| formula | case | method | remark | result |
|---|---|---|---|---|
| CH<sub>3</sub>CHCH<sub>3</sub> on tetragonal WSi<sub>2</sub>(112) with Si termination | - | rev-vdW-DF2 | - | closest C(ads)–Si(surf) contact 1.93 Å; adsorbate C–C bond length 1.53 Å |
| C<sub>2</sub>H<sub>2</sub>/NiSi(010), clean surface, Pnma setting (b shortest) | adsorbed without dissociation, 0.89/nm² | vdW-DF2 | the thin slab distorts; the surface is metastable, as it has a lower form | shortest bond length between an C atom of the adsorbate and an Si atom of the surface 1.89 Å |
| CHOH/TiSi<sub>2</sub>(021) adsorption system (C49 phase, Si outermost layer, axes ordered a < c < b) | - | rev-vdW-DF2 | - | closest C(ads)–Si(surf) contact 1.85 Å; closest C(ads)–Ti(surf) contact 2.30 Å; closest O(ads)–Ti(surf) contact 2.19 Å; d_C–H of the adsorbed species 1.10 Å; d_C–O of the adsorbed species 1.46 Å; d_O–H of the adsorbed species 0.99 Å |
| CHCHCHCH on tetragonal MoSi<sub>2</sub>(112) with Si termination | - | rev-vdW-DF2 | - | closest C(ads)–Si(surf) contact 1.82 Å; closest C(ads)–Mo(surf) contact 2.41 Å; longest C-H bond length in the adsorbate 1.10 Å; longest C–C bond in the adsorbed species 1.48 Å |
| surface-bound CH<sub>2</sub>NH<sub>2</sub> on silicon-terminated CoSi<sub>2</sub>(111) | - | rev-vdW-DF2 | - | closest C(ads)–Si(surf) contact 1.92 Å; closest N(ads)–Co(surf) contact 2.10 Å; d_C–H of the adsorbed species 1.10 Å; d_C–N of the adsorbed species 1.49 Å; d_N–H of the adsorbed species 1.03 Å |
| surface-bound CH<sub>3</sub>CHCH on silicon-terminated NiSi<sub>2</sub>(111) | - | rev-vdW-DF2 | - | closest C(ads)–Si(surf) contact 1.86 Å; d_C–H of the adsorbed species 1.10 Å; longest C–C bond in the adsorbed species 1.49 Å |
| CH3NCHCH adsorbed on Co/Si-terminated CoSi(100) | - | rev-vdW-DF2 | - | closest C(ads)–Si(surf) contact 1.90 Å; closest C(ads)–Co(surf) contact 2.07 Å; closest N(ads)–Co(surf) contact 1.95 Å; d_C–H of the adsorbed species 1.10 Å; adsorbate C–C bond length 1.45 Å; longest C-N bond length in the adsorbate 1.47 Å |
| cyclo[C(CH<sub>2</sub>CH<sub>3</sub>)(SiI<sub>3</sub>)CHCHCHCH]* on Si-terminated IrSi(011) (lattice axes b < a < c) | - | rev-vdW-DF2 | - | closest C(ads)–Si(surf) contact 1.93 Å; closest C(ads)–Ir(surf) contact 2.29 Å; longest C–C bond in the adsorbed species 1.57 Å; d_C–Si of the adsorbed species 1.95 Å; longest Si-I bond length in the adsorbate 2.48 Å |